First-principles data

Bi2Se3O10(11-1)/CuInTe2(110) stack; r2SCAN+rVV10; work of interfacial separation: 0.411 J/m2; minimum interfacial distance: 2.07 angstrom; interface dipole potential: 0.678 eV
Pnma Ni2Ge(001) on P63/mmc La(0001); r2SCAN+rVV10; work of interfacial separation: 3.39 J/m2; minimum interfacial distance: 2.65 angstrom; work function of Ni2Ge minus that of La: 1.44 eV
TaO2(100)/TiN(100) stack; r2SCAN+rVV10; work of interfacial separation: 2.08 J/m2; minimum interfacial distance: 1.92 angstrom; work function of TaO2 minus that of TiN: 1.03 eV
TiN(100)/Rb2O(100) stack; r2SCAN+rVV10 (remark: this method failed a lab check: work of separation); work of interfacial separation: 0.312 J/m2
LaH2(111)/Cu(100) stack, lattice match 3; r2SCAN+rVV10; work of interfacial separation: 1.98 J/m2; minimum interfacial distance: 1.74 angstrom; work function of LaH2 minus that of Cu: -1.99 eV
Fm-3m Al(100) on Imma Zn2SnO4(001) [spinel (100)]; r2SCAN+rVV10 (remark: this method failed a lab check: work of separation); work of interfacial separation: 2.39 J/m2
Ag3PO4(110)/ZnCr2O4(110) stack; r2SCAN+rVV10; work of interfacial separation: 1.73 J/m2; minimum interfacial distance: 2.01 angstrom; interface dipole potential: -0.421 eV
cubic CdSe(110)/MoSe2(0001) stack, lattice match 2; r2SCAN+rVV10; work of interfacial separation: 0.232 J/m2; minimum interfacial distance: 3.34 angstrom; interface dipole potential: 0.0748 eV
ScAl3C3(0001)/LaYO3(110) stack; r2SCAN+rVV10; work of interfacial separation: 1.91 J/m2; minimum interfacial distance: 2.02 angstrom; interface dipole potential: 1.11 eV
Ti9Se2(010)/Cu(111) stack, lattice match 4; r2SCAN+rVV10; work of interfacial separation: 2.45 J/m2; minimum interfacial distance: 2.38 angstrom; work function of Ti9Se2 minus that of Cu: -0.903 eV
Bi2O2Te(103)/Bi2TeO6(111) stack; r2SCAN+rVV10; work of interfacial separation: 1.19 J/m2; minimum interfacial distance: 2.29 angstrom; interface dipole potential: -0.377 eV
ZnPtF6(01-12)/GaF3(01-12) stack; r2SCAN+rVV10; work of interfacial separation: 1.46 J/m2; minimum interfacial distance: 1.96 angstrom; interface dipole potential: -1.01 eV